At the scalar-relativistic ωB97M-V level, a free pair of neutral bromine and molybdenum atoms (lowest state found, impact parameter b = 0, vs. Ecm) (remark: not checked against measurements) shows a distance of closest approach at 1 eV of 1.877 Å, a distance of closest approach at 3 eV of 1.802 Å, a distance of closest approach at 10 eV of 1.636 Å, a distance of closest approach at 30 eV of 1.415 Å, a distance of closest approach at 100 eV of 1.140 Å and a distance of closest approach at 300 eV of 0.885 Å. According to scalar-relativistic MP2, a free pair of neutral beryllium and nickel atoms (lowest state found, impact parameter b = 0, vs. Ecm) (remark: not checked against measurements; far from CCSD(T), as second order isn't enough) has a distance of closest approach at 1 eV of 1.249 Å, a distance of closest approach at 3 eV of 1.182 Å and a distance of closest approach at 10 eV of 1.038 Å. At the scalar-relativistic MP2 level, a free pair of neutral boron and rhenium atoms (lowest state found, impact parameter b = 0, vs. Ecm) (remark: not checked against measurements) shows a distance of closest approach at 1000 eV of 0.4167 Å and a distance of closest approach at 3000 eV of 0.2723 Å. At the scalar-relativistic PBE0 level, a free pair of neutral carbon and cobalt atoms (lowest state found, impact parameter b = 0, vs. Ecm) (remark: not checked against measurements) shows a distance of closest approach at 1 eV of 1.187 Å, a distance of closest approach at 3 eV of 1.135 Å, a distance of closest approach at 10 eV of 1.022 Å, a distance of closest approach at 30 eV of 0.870 Å, a distance of closest approach at 100 eV of 0.686 Å and a distance of closest approach at 300 eV of 0.521 Å. According to scalar-relativistic MP2, an isolated pair of neutral O and Cl atoms (lowest electronic state found, head-on collision, by centre-of-mass energy) (remark: not checked against measurements) has a distance of closest approach at 1 eV of 1.222 Å, a distance of closest approach at 3 eV of 1.172 Å, a distance of closest approach at 10 eV of 1.066 Å, a distance of closest approach at 30 eV of 0.925 Å, a distance of closest approach at 100 eV of 0.739 Å and a distance of closest approach at 300 eV of 0.543 Å. At the scalar-relativistic LDA level, a free pair of neutral titanium and gold atoms (lowest state found, impact parameter b = 0, vs. Ecm) (remark: not checked against measurements) shows a distance of closest approach at 1 eV of 1.766 Å, a distance of closest approach at 3 eV of 1.693 Å, a distance of closest approach at 10 eV of 1.539 Å, a distance of closest approach at 30 eV of 1.338 Å, a distance of closest approach at 100 eV of 1.088 Å and a distance of closest approach at 300 eV of 0.862 Å. At the scalar-relativistic PBE0 level, an isolated pair of neutral Fe and Tl atoms (lowest electronic state found, head-on collision, by centre-of-mass energy) (remark: not checked against measurements; lacks spin-orbit coupling, which matters here) shows a distance of closest approach at 1 eV of 2.048 Å, a distance of closest approach at 3 eV of 1.913 Å, a distance of closest approach at 10 eV of 1.686 Å, a distance of closest approach at 30 eV of 1.435 Å and a distance of closest approach at 100 eV of 1.141 Å. According to scalar-relativistic LDA, an isolated pair of neutral Cd and Bi atoms (lowest electronic state found, head-on collision, by centre-of-mass energy) (remark: not checked against measurements) has a distance of closest approach at 300 eV of 1.030 Å, a distance of closest approach at 1000 eV of 0.771 Å and a distance of closest approach at 3000 eV of 0.567 Å. According to scalar-relativistic ωB97M-V, a free pair of neutral manganese and zirconium atoms (lowest state found, impact parameter b = 0, vs. Ecm) (remark: not checked against measurements) has a distance of closest approach at 1000 eV of 0.586 Å and a distance of closest approach at 3000 eV of 0.4058 Å. According to scalar-relativistic LDA, a free pair of neutral germanium and iridium atoms (lowest state found, impact parameter b = 0, vs. Ecm) (remark: not checked against measurements) has a distance of closest approach at 300 eV of 0.898 Å, a distance of closest approach at 1000 eV of 0.669 Å and a distance of closest approach at 3000 eV of 0.4958 Å. At the scalar-relativistic Hartree-Fock level, an isolated pair of neutral Sb and Cs atoms (lowest electronic state found, head-on collision, by centre-of-mass energy) (remark: not checked against measurements) shows a distance of closest approach at 1000 eV of 0.752 Å and a distance of closest approach at 3000 eV of 0.537 Å. According to scalar-relativistic MP2, a free pair of neutral indium and bismuth atoms (lowest state found, impact parameter b = 0, vs. Ecm) (remark: not checked against measurements) has a distance of closest approach at 300 eV of 1.039 Å. At the scalar-relativistic ωB97M-V level, a free pair of neutral hafnium and lead atoms (lowest state found, impact parameter b = 0, vs. Ecm) (remark: not checked against measurements) shows a distance of closest approach at 300 eV of 1.026 Å, a distance of closest approach at 1000 eV of 0.780 Å and a distance of closest approach at 3000 eV of 0.589 Å. According to scalar-relativistic CCSD(T), an isolated pair of neutral S and Ge atoms (lowest electronic state found, head-on collision, by centre-of-mass energy) (remark: not checked against measurements) has a distance of closest approach at 1000 eV of 0.502 Å and a distance of closest approach at 3000 eV of 0.3318 Å. At the scalar-relativistic CCSD(T) level, a free pair of neutral antimony and lutetium atoms (lowest state found, impact parameter b = 0, vs. Ecm) (remark: not checked against measurements) shows a distance of closest approach at 1 eV of 2.091 Å, a distance of closest approach at 3 eV of 1.993 Å, a distance of closest approach at 10 eV of 1.791 Å, a distance of closest approach at 30 eV of 1.539 Å and a distance of closest approach at 100 eV of 1.246 Å. At the scalar-relativistic Hartree-Fock level, a free pair of neutral fluorine and aluminum atoms (lowest state found, impact parameter b = 0, vs. Ecm) (remark: not checked against measurements) shows a distance of closest approach at 1 eV of 1.225 Å, a distance of closest approach at 3 eV of 1.186 Å, a distance of closest approach at 10 eV of 1.093 Å, a distance of closest approach at 30 eV of 0.956 Å, a distance of closest approach at 100 eV of 0.750 Å and a distance of closest approach at 300 eV of 0.506 Å. According to scalar-relativistic MP2, a free pair of neutral copper and iodine atoms (lowest state found, impact parameter b = 0, vs. Ecm) (remark: not checked against measurements) has a distance of closest approach at 1000 eV of 0.636 Å. At the scalar-relativistic ωB97M-V level, a free pair of neutral indium and lutetium atoms (lowest state found, impact parameter b = 0, vs. Ecm) (remark: not checked against measurements) shows a distance of closest approach at 1000 eV of 0.728 Å and a distance of closest approach at 3000 eV of 0.536 Å. At the scalar-relativistic PBE0 level, a free pair of neutral zirconium and tantalum atoms (lowest state found, impact parameter b = 0, vs. Ecm) (remark: not checked against measurements; lacks spin-orbit coupling, which matters here) shows a distance of closest approach at 1 eV of 1.753 Å, a distance of closest approach at 3 eV of 1.696 Å, a distance of closest approach at 10 eV of 1.572 Å, a distance of closest approach at 30 eV of 1.395 Å and a distance of closest approach at 100 eV of 1.159 Å. According to scalar-relativistic MP2, a free pair of neutral calcium and chromium atoms (lowest state found, impact parameter b = 0, vs. Ecm) (remark: not checked against measurements) has a distance of closest approach at 1 eV of 2.285 Å, a distance of closest approach at 30 eV of 1.185 Å, a distance of closest approach at 100 eV of 0.917 Å, a distance of closest approach at 300 eV of 0.697 Å, a distance of closest approach at 1000 eV of 0.4893 Å and a distance of closest approach at 3000 eV of 0.3274 Å. At the scalar-relativistic r2SCAN level, a free pair of neutral carbon and technetium atoms (lowest state found, impact parameter b = 0, vs. Ecm) (remark: not checked against measurements; r2SCAN's free Tc atom has a configuration that isn't the lowest in CCSD(T)) shows a distance of closest approach at 1 eV of 1.252 Å, a distance of closest approach at 3 eV of 1.216 Å, a distance of closest approach at 10 eV of 1.126 Å, a distance of closest approach at 30 eV of 0.990 Å, a distance of closest approach at 100 eV of 0.801 Å and a distance of closest approach at 300 eV of 0.605 Å. At the scalar-relativistic CCSD(T) level, a free pair of neutral sodium and platinum atoms (lowest state found, impact parameter b = 0, vs. Ecm) (remark: not checked against measurements; less sure, as one determinant describes the pair poorly) shows a distance of closest approach at 300 eV of 0.765 Å. At the scalar-relativistic Hartree-Fock level, a free pair of neutral helium and lanthanum atoms (lowest state found, impact parameter b = 0, vs. Ecm) (remark: not checked against measurements) shows a distance of closest approach at 1 eV of 1.986 Å, a distance of closest approach at 3 eV of 1.667 Å, a distance of closest approach at 10 eV of 1.328 Å, a distance of closest approach at 30 eV of 1.009 Å, a distance of closest approach at 100 eV of 0.715 Å and a distance of closest approach at 300 eV of 0.4889 Å. According to scalar-relativistic Hartree-Fock, an isolated pair of neutral F and Ca atoms (lowest electronic state found, head-on collision, by centre-of-mass energy) (remark: not checked against measurements) has a distance of closest approach at 1 eV of 1.456 Å, a distance of closest approach at 3 eV of 1.394 Å, a distance of closest approach at 10 eV of 1.246 Å, a distance of closest approach at 30 eV of 1.023 Å, a distance of closest approach at 100 eV of 0.770 Å and a distance of closest approach at 300 eV of 0.576 Å.